Simulation summary

Calculations on Cs2AsBrCl4 in I4mm with DD-RSH-CAM with spin-orbit coupling yield a calculated excess of the least direct gap over the band gap by DD-RSH-CAM of 0.17 eV.
Calculations on RbNaIn2Te4 in I422 with DD-RSH-CAM with spin-orbit coupling yield a calculated excess of the least direct gap over the band gap by DD-RSH-CAM of 0.35 eV.
With DD-RSH-CAM with spin-orbit coupling, we obtain for Ca3AsHCl2 in P4/mmm, No. 123 a calculated excess of the least direct gap over the band gap by DD-RSH-CAM of 0.00 eV.
With DD-RSH-CAM with spin-orbit coupling, we obtain for NaGeB3 in Cmcm, No. 63 a calculated excess of the least direct gap over the band gap by DD-RSH-CAM of 0.00 eV.
With DD-RSH-CAM, we obtain for BeB2S4 in I-4, No. 82 a calculated excess of the least direct gap over the band gap by DD-RSH-CAM of 0.00 eV.
Calculations on BiAlB2O6 in R-3, No. 148 with DD-RSH-CAM with spin-orbit coupling yield a calculated excess of the least direct gap over the band gap by DD-RSH-CAM of 0.16 eV.
Calculations on Ba2SiS4 in Pnma, No. 62 with DD-RSH-CAM with spin-orbit coupling yield a calculated excess of the least direct gap over the band gap by DD-RSH-CAM of 0.00 eV.
Calculations on CuSbS2 in Pnma with DD-RSH-CAM with spin-orbit coupling yield a calculated excess of the least direct gap over the band gap by DD-RSH-CAM of 0.05 eV.
Calculations on Ag3CsS2 in C2/m, No. 12 with DD-RSH-CAM with spin-orbit coupling yield a calculated excess of the least direct gap over the band gap by DD-RSH-CAM of 0.00 eV.
With DD-RSH-CAM, we obtain for KF in Fm-3m, No. 225 a calculated excess of the least direct gap over the band gap by DD-RSH-CAM of 0.00 eV.
Calculations on KBe2H5 in C2 with DD-RSH-CAM yield a calculated excess of the least direct gap over the band gap by DD-RSH-CAM of 0.85 eV.
With DD-RSH-CAM with spin-orbit coupling, we obtain for N2H8Se4 in C2, No. 5 a calculated excess of the least direct gap over the band gap by DD-RSH-CAM of 0.00 eV.
Calculations on Rb2SbBrCl4 in C2, No. 5 with DD-RSH-CAM with spin-orbit coupling yield a calculated excess of the least direct gap over the band gap by DD-RSH-CAM of 0.09 eV.
Calculations on RbGeH3 in P21/m, No. 11 with DD-RSH-CAM with spin-orbit coupling yield a calculated excess of the least direct gap over the band gap by DD-RSH-CAM of 0.18 eV.
With DD-RSH-CAM, we obtain for AlKH4 in C2/c, No. 15 a calculated excess of the least direct gap over the band gap by DD-RSH-CAM of 0.24 eV.
With DD-RSH-CAM with spin-orbit coupling, we obtain for ordered Cs0.5Rb0.5AgH2 in I-4, No. 82 a calculated excess of the least direct gap over the band gap by DD-RSH-CAM of 0.21 eV.
With DD-RSH-CAM with spin-orbit coupling, we obtain for In2Se3 in R3m, No. 160 a calculated excess of the least direct gap over the band gap by DD-RSH-CAM of 0.08 eV.
Calculations on HgPb2F6 in P-62m, No. 189 with DD-RSH-CAM with spin-orbit coupling yield a calculated excess of the least direct gap over the band gap by DD-RSH-CAM of 0.32 eV.
With DD-RSH-CAM, we obtain for CaO2 in Pnma, No. 62 a calculated excess of the least direct gap over the band gap by DD-RSH-CAM of 0.36 eV.
Calculations on ordered BeIn0.75Al1.25S4 in Pm, No. 6 with DD-RSH-CAM with spin-orbit coupling yield a calculated excess of the least direct gap over the band gap by DD-RSH-CAM of 0.17 eV.
Calculations on RhAgCs2Cl6 in Fm-3m, No. 225 with DD-RSH-CAM with spin-orbit coupling yield a calculated excess of the least direct gap over the band gap by DD-RSH-CAM of 0.22 eV.
With DD-RSH-CAM with spin-orbit coupling, we obtain for InNaRb2Br6 in Fm-3m, No. 225 a calculated excess of the least direct gap over the band gap by DD-RSH-CAM of 0.00 eV.
Calculations on Al2RaSe4 in I422, No. 97 with DD-RSH-CAM with spin-orbit coupling yield a calculated excess of the least direct gap over the band gap by DD-RSH-CAM of 0.00 eV.
Calculations on ordered GeSe0.5S0.5 in P21/m, No. 11 with DD-RSH-CAM with spin-orbit coupling yield a calculated excess of the least direct gap over the band gap by DD-RSH-CAM of 0.04 eV.
Calculations on delafossite AgLuO2 with DD-RSH-CAM with spin-orbit coupling yield a calculated excess of the least direct gap over the band gap by DD-RSH-CAM of 1.00 eV.
Calculations on BiSiS3 in P21/c with DD-RSH-CAM with spin-orbit coupling yield a calculated excess of the least direct gap over the band gap by DD-RSH-CAM of 0.07 eV.
With DD-RSH-CAM with spin-orbit coupling, we obtain for SrBaPI in R3m, No. 160 a calculated excess of the least direct gap over the band gap by DD-RSH-CAM of 0.03 eV.
Calculations on NaSi2N3 in Cmc21, No. 36 with DD-RSH-CAM yield a calculated excess of the least direct gap over the band gap by DD-RSH-CAM of 0.08 eV.
Calculations on scheelite-type NaIO4 in I41/a, No. 88 with DD-RSH-CAM with spin-orbit coupling yield a calculated excess of the least direct gap over the band gap by DD-RSH-CAM of 0.00 eV.
Calculations on Ag2SrSiS4 in I-42m, No. 121 with DD-RSH-CAM with spin-orbit coupling yield a calculated excess of the least direct gap over the band gap by DD-RSH-CAM of 0.66 eV.
Calculations on MgRb2H4 in Pnma, No. 62 with DD-RSH-CAM with spin-orbit coupling yield a calculated excess of the least direct gap over the band gap by DD-RSH-CAM of 0.03 eV.
With DD-RSH-CAM with spin-orbit coupling, we obtain for TlOCl in Pmmn, No. 59 a calculated excess of the least direct gap over the band gap by DD-RSH-CAM of 0.36 eV.